{"compound": "InAl2GaP3As", "space_group": "#6", "method": "PET-OMat-S (machine-learned potential)", "compression modulus [GPa]": 70}
{"compound": "Ba6ScPbO2", "space_group": "#225", "method": "PBEsol", "compression modulus [GPa]": 34}
{"compound": "GaO", "space_group": "#71", "method": "MACE-MPA-0 (machine-learned potential)", "compression modulus [GPa]": 90}
{"compound": "VCrRuGa", "space_group": "#216", "method": "PET-OMat-S (machine-learned potential)", "compression modulus [GPa]": 172}